Computed values

PBE gives Li₂GeO₃ (space group Cmc2₁) (under biaxial strain of +1% in the (010) plane, other dimensions fixed) (remark: doubtful) a direction-averaged hole mass mh (harmonic mean) of 3.209 m₀.

PBEsol gives Tl2CO3 (space group C2/m) (+4.5% biaxial strain in the (010) plane, other dimensions held) (remark: doubtful) a direction-averaged hole mass mh (harmonic mean) of 3.563 m₀.

GLLB-SC predicts that Cu₃VSe₂S₂ (space group Cmm2) has a direction-averaged hole mass mh (harmonic mean) of 0.608 m₀.

PBEsol predicts that Ga₃AlN₄ (space group Pm) (under 16 GPa pressure) has a direction-averaged hole mass mh (harmonic mean) of 0.621 m₀.

PBE+D3 predicts that Ba3Mg2CdB3O9F3 (space group R3) has a direction-averaged hole mass mh (harmonic mean) of 2.795 m₀.

LDA gives InGaS₂ (space group R3m) a direction-averaged hole mass mh (harmonic mean) of 0.241 m₀.

r2SCAN gives Al5Sb4As (space group I-4) a direction-averaged hole mass mh (harmonic mean) of 0.216 m₀, a G_VRH of 34.60 GPa, an E_VRH of 86.85 GPa, an elastic stiffness c11 of 98.42 GPa and an elastic stiffness c12 of 35.79 GPa.

revPBE+D3(BJ) gives chalcopyrite CuAlS2 (space group I-42d) (+2% uniaxial strain along [100], other dimensions held) a direction-averaged hole mass mh (harmonic mean) of 0.752 m₀. Experimentally, unstrained CuAlS2 (I-42d) has a hole mass of 1.1 m_e (single crystal, heavy holes, topmost valence band V1, from exciton translation mass 1.0-1.3, exciton reflectivity analysis).

PBEsol predicts that Sr₂ZrTiO₆ (space group Pmm2) (remark: doubtful) has a direction-averaged hole mass mh (harmonic mean) of 1.427 m₀.

r2SCAN gives MgCd₄O₅ (space group R3m) a direction-averaged hole mass mh (harmonic mean) of 0.343 m₀.

PBE gives Pb2ZrTiO6 (space group Amm2) a direction-averaged hole mass mh (harmonic mean) of 0.573 m₀.

LDA predicts that Cs4Cl3Br (space group Pmmm) has a direction-averaged hole mass mh (harmonic mean) of 1.035 m₀.

PBE gives RbLaHfZrO₆ (space group Cm) (shear strain of +4.5% between the [010] and [001] directions) (remark: doubtful) a direction-averaged hole mass mh (harmonic mean) of 2.198 m₀.

PBE gives WO3 (space group Cmcm) (+4.5% shear strain between [001] and [100]) (remark: doubtful) a direction-averaged hole mass mh (harmonic mean) of 1.644 m₀.

PBEsol gives CdBe₅Se₆ (space group P3m1) a direction-averaged hole mass mh (harmonic mean) of 0.517 m₀, a G_VRH of 40.32 GPa, an E_VRH of 101.9 GPa, an elastic stiffness c11 of 125.2 GPa and an elastic stiffness c12 of 43.38 GPa.

revTPSS predicts that SrCaHfZrO6 (space group F-43m) (remark: doubtful) has a direction-averaged hole mass mh (harmonic mean) of 1.229 m₀.